First-principles data

r2SCAN on HSE06 geometries gives Sc on Hf's site next to W on Hf's site in monoclinic HfO2 (space group P21/c) (charge 0, spin 1/2, about C1 symmetry, nucleus: Sc with 7 O at 2.05 to 2.31 Å, part of the defect, 3.26 Å from the atom with the most spin) (remark: transition-metal guests' couplings missed their lab check) an isotropic ⁴⁵Sc hyperfine coupling a of 9.21 MHz and an axial ⁴⁵Sc hyperfine coupling b (A∥ = a + 2b) of 0.94 MHz.